Computed values

We ran rev-vdW-DF2 on HCHO(ads) on Ru(0001) with an initial EtCp coverage of 1.9 per nm² (1.59 nm² cell) and found that its shortest H-Ru distance (adsorbate H, surface Ru) is 1.87 Å. When the aqueous cleavage of the B-O bond of B(OH)F-OSi(OH)3 (a cluster model of borosilicate glass) by H2PO4⁻ (3 further explicit waters, etchant at 1 mol/L, an alternative to the lowest path found, associative path) is calculated with r2SCAN-D4/SMD//B3LYP-D4 (remark: this method missed its lab check; rough, as a constrained structure stands in for a saddle), the Gibbs energy of activation at 25 °C taken as the largest increase from the reactants or any preceding minimum is 40.5 kJ/mol.